Q: What does LDA (VWN) give for Li2Au3Sn [C2/m]?
A: The mean density of states in a window of roughly ±0.2 eV centred on EF is 0.279 states/eV per atom.

Task: estimate the DFT-PBE result for a film, in (111) orientation, of Al3 Co1 (about 11 Å thick, with silver in place of the outermost aluminum).
Answer: mean density of states in a window of roughly ±0.2 eV centred on EF 0.469 states/eV per atom

Q: What does DFT-PBEsol give for the (10-10) trigonal Al1 Ir2 Si2 surface [P-3m1, no. 164] (thickness t = 7.1 Å)?
A: The mean density of states in a window of roughly ±0.2 eV centred on EF is 0.349 states/eV per atom.

Task: estimate the DFT-PBEsol result for a sheet of PdTaNbS6 [Cm] (2 layers).
Answer: mean density of states in a window of roughly ±0.2 eV centred on EF 0.164 states/eV per atom

Task: estimate the PW91 result for the (110) fluorite-type cobalt disilicide surface [Fm-3m, no. 225] (thickness t = 5.6 Å).
Answer: mean density of states in a window of roughly ±0.2 eV centred on EF 0.477 states/eV per atom

Task: estimate the DFT (LDA) result for orthorhombic Ge1 Si1 Ti1 [Fdd2, no. 43].
Answer: mean density of states in a window of roughly ±0.2 eV centred on EF 0.361 states/eV per atom

Q: What does rev-vdW-DF2 give for a two-dimensional (2D) nanosheet of monoclinic Pt1 Se2 Te2 Ti1 [Cm, no. 8] (2 monolayers)?
A: The mean density of states in a window of roughly ±0.2 eV centred on EF is 0.203 states/eV per atom.

Task: estimate the DFT-PBE result for rhombohedral Bi1 In2 P1 [R3m, no. 160].
Answer: mean density of states in a window of roughly ±0.2 eV centred on EF 0.174 states/eV per atom and average vF 3.607 10⁵ m/s

Q: What does DFT-PBEsol give for the (0001) surface of WPb2 [P6222] (12.6 Å film)?
A: The mean density of states in a window of roughly ±0.2 eV centred on EF is 0.770 states/eV per atom.

Q: What does RPBE give for the (110) cubic Al2 Co1 Ir1 surface [Fm-3m, no. 225] (thickness t = 4.1 Å)?
A: The mean density of states in a window of roughly ±0.2 eV centred on EF is 1.121 states/eV per atom.

Task: estimate the DFT-PBEsol result for orthorhombic Hf1 N3 Nb1 Zr1 [Imm2, no. 44].
Answer: mean density of states in a window of roughly ±0.2 eV centred on EF 0.319 states/eV per atom

Task: estimate the DFT (r2SCAN) result for the (0001) trigonal In3 Ni2 surface [P-3m1, no. 164] (thickness t = 16.1 Å).
Answer: mean density of states in a window of roughly ±0.2 eV centred on EF 0.369 states/eV per atom

Q: What does DFT-PBEsol give for the (10-11) rhombohedral elemental antimony surface [R-3m, no. 166] (thickness t = 14.4 Å)?
A: The mean density of states in a window of roughly ±0.2 eV centred on EF is 0.173 states/eV per atom.

Task: estimate the DFT (LDA) result for the (001) MnP-type nickel monogermanide surface (thickness t = 5.7 Å).
Answer: mean density of states in a window of roughly ±0.2 eV centred on EF 0.554 states/eV per atom

Q: What does DFT (LDA) give for a two-dimensional (2D) nanosheet of orthorhombic Nb1 S4 W1 [Pmma, no. 51] (2 monolayers)?
A: The mean density of states in a window of roughly ±0.2 eV centred on EF is 0.468 states/eV per atom.

Task: estimate the DFT (LDA) result for the (10-10) surface of Mo3CrN4 [P-3m1] (9.8 Å film) (remark: doubtful).
Answer: mean density of states in a window of roughly ±0.2 eV centred on EF 0.585 states/eV per atom